SbTi/amorphous HfO₂; DFT-r2SCAN (remark: a learned potential made the glass; this method failed a lab check: effective work function on HfO₂); Φ_m,eff 3.88 eV
ReSi on amorphous ZrO2; DFT-r2SCAN (remark: a learned potential made the glass; this method failed a lab check: effective work function on HfO₂); Φ_m,eff 4.04 eV
Sn₃Pt/amorphous Al₂O₃; DFT-r2SCAN (remark: a learned potential made the glass; this method failed a lab check: effective work function on HfO₂); Φ_m,eff 4.30 eV
NiSc on amorphous HfSiO4; DFT-r2SCAN (remark: a learned potential made the glass; this method failed a lab check: effective work function on HfO₂); Φ_m,eff 3.75 eV
Hf on amorphous HfO2; DFT-r2SCAN (remark: a learned potential made the glass; this method failed a lab check: effective work function on HfO₂); Φ_m,eff 3.45 eV
OsTa/amorphous Al₂O₃; DFT-r2SCAN (remark: a learned potential made the glass; this method failed a lab check: effective work function on HfO₂); Φ_m,eff 4.00 eV
BeIn/amorphous HfO₂; DFT-r2SCAN (remark: a learned potential made the glass; this method failed a lab check: effective work function on HfO₂); Φ_m,eff 3.63 eV
W3Ir on amorphous SiO2; DFT-r2SCAN (remark: a learned potential made the glass); Φ_m,eff 4.34 eV; Φ_m,vac (separated metal slab) 4.51 eV; work of separation W_sep without relaxation 1.44 J m⁻²
CoIr/amorphous SiO₂; DFT-r2SCAN (remark: a learned potential made the glass); Φ_m,eff 4.78 eV; Φ_m,vac (separated metal slab) 4.95 eV; work of separation W_sep without relaxation 0.878 J m⁻²
La₃Co/amorphous HfO₂; DFT-r2SCAN (remark: a learned potential made the glass; this method failed a lab check: effective work function on HfO₂); Φ_m,eff 3.22 eV
Hf3Ru on amorphous Al2O3; DFT-r2SCAN (remark: a learned potential made the glass; this method failed a lab check: effective work function on HfO₂); Φ_m,eff 3.73 eV
Mo3Ti on amorphous SiO2; DFT-r2SCAN (remark: a learned potential made the glass); Φ_m,eff 4.01 eV; Φ_m,vac (separated metal slab) 3.75 eV; work of separation W_sep without relaxation 2.45 J m⁻²